DFT results

N substituting for O (N_O) in Hf2 O1 (Pnnm) (1 in 8) was studied in hybrid DFT (HSE06), where its substitution energy equals 1.4 eV.
Ge substituting for P (Ge_P) (next to 4 Al) in Al5 Ga1 N4 P2 (P3m1) (1 in 8) was studied in DFT (LDA) (remark: doubtful: it includes the strain energy of another functional's geometry), where its substitution energy equals 1.6 eV.
Ca substituting for Sr (Ca_Sr) (3-fold site) in As1 Bi1 Sr2 Zn1 (P-1) (1 in 12) was studied in DFT (PBEsol), where its substitution energy equals 0.1 eV.
Se substituting for Cl (6-fold site) in CsLiCl2 (P4/nmm) (1 in 16) was studied in DFT (r2SCAN), where its substitution energy equals 3.5 eV.
Within hybrid DFT (HSE06), Al substituting for Si (Al_Si) (next to 6 Pt and 3 Zr) in Pt4 Si4 Zr3 (C2/m) (1 in 12) (remark: doubtful: it includes the strain energy of another functional's geometry) is found to have a substitution energy of -0.2 eV.
Within BEEF-vdW, Zr substituting for Ta in TaVW4Mo2 (P-4m2) (1 in 4) is found to have a substitution energy of 0.6 eV.
Cd substituting for Cu in RbCu4Se3 (P4/mmm) (1 in 16) was studied in vdW-DF3-opt2 (remark: doubtful: it includes the strain energy of another functional's geometry), where its substitution energy equals -0.3 eV.
Within DFT (LDA), Mg substituting for Ag (Mg_Ag) (next to 5 Ag and 7 Al) in Ag4 Al5 (C2/m) (1 in 12) (remark: doubtful: it includes the strain energy of another functional's geometry) is found to have a substitution energy of 0.1 eV.
Within PET-OMat-S (machine-learned potential), Br substituting for Te (Br_Te) (4-fold site) in Te3 Ti1 Zr1 (P-1) (1 in 18) is found to have a substitution energy of -0.1 eV.
Within hybrid DFT (HSE06), Ag substituting for Ta (Ag_Ta) in hexagonal Ta2N (P-31m) (1 in 18) (remark: doubtful: it includes the strain energy of another functional's geometry) is found to have a substitution energy of 3.7 eV.
Within DFT (PBEsol), Br substituting for F (Br_F) in Ag1 Ca1 F4 (I4/mcm) (1 in 16) (remark: doubtful: it relaxed to a cell whose proportions differ from the given one's by over 8%) is found to have a substitution energy of 2.6 eV.
Within DFT (PBEsol), Mg substituting for Sn in Cu2SnTe3 (Cm) (1 in 5) is found to have a substitution energy of -1.1 eV.
Within hybrid DFT (HSE06), Al substituting for Si (Al_Si) (site 3 of 4) in ordered Sn0.0625Si0.4375Ge0.5 (P-4m2) (1 in 14) is found to have a substitution energy of 0.3 eV.
Hf on a lattice site (Hf_Ta) in bcc Ta (1 in 32) was studied in BEEF-vdW, where its substitution energy equals 0.4 eV.
Sb substituting for Ge (Sb_Ge) in Au3 Cu2 Ge1 (P4/mmm) (1 in 4) was studied in r²SCAN+SOC (remark: doubtful), where its substitution energy equals 0.1 eV.
Ga on a lattice site (Ga_C) in diamond (C) (1 in 54) was studied in DFT (r2SCAN) (remark: doubtful), where its substitution energy equals 8.5 eV.
Hf substituting for Al (Hf_Al) in orthorhombic perovskite ScAlO3 (1 in 8) was studied in MACE-MPA-0 (machine-learned potential), where its substitution energy equals -0.9 eV.
Within HSE06+D3(BJ), Ti substituting for vanadium (Ti_V) in Ni1 Se6 V2 (C2/m) (1 in 6) is found to have a substitution energy of -1.1 eV.
Within hybrid DFT (HSE06), Pt substituting for In (Pt_In) in chalcopyrite AgInSe2 (1 in 8) (remark: doubtful: it includes the strain energy of another functional's geometry) is found to have a substitution energy of 3.2 eV.
Zr substituting for Ti (Zr_Ti) (site 2 of 2) in Al5 Mo1 Ti2 (P4/mmm) (1 in 8) was studied in r²SCAN+SOC, where its substitution energy equals 0.2 eV.
Within MACE-MPA-0 (machine-learned potential), Bi substituting for Te (Bi_Te) (next to 2 Cd and 2 Mg) in ordered Mg0.25Cd0.75Te (Amm2) (1 in 16) is found to have a substitution energy of 1.6 eV.
Within DFT (PBEsol), Ti substituting for Mg (Ti_Mg) in post-perovskite MgGeO3 (Cmcm) (1 in 6) is found to have a substitution energy of 1.6 eV.
In substituting for Al in V2Ir3Al (P4/mmm) (1 in 4) was studied in BEEF-vdW, where its substitution energy equals 2.5 eV.
Si substituting for Ga (Si_Ga) in Ca1 Ga1 Ge1 Rh2 (I4mm) (1 in 5) was studied in PET-OMAD-S (machine-learned potential), where its substitution energy equals -0.8 eV.